IrLaAs (#109), compare: mixture; LDA; DFT-LDA bandgap Eg: 0.00 eV; vs lab value: band gap = 0 eV (a metal, no gap)
barium monogermanide (BaGe) (#63), (010) surface; PBE; specific surface energy: 0.24 J/m²
NiTcO3 (R32), transition: Néel; PBE force theorem; Curie–Weiss temperature from the magnetic force theorem: -671 K; spin-wave bandwidth (magnetic force theorem): 304 meV; speed of spin waves within the force-theorem approach: 94.0 km/s
MnGd2RbO5 (#127); PBE; calculated minimum direct band gap: 1.07 eV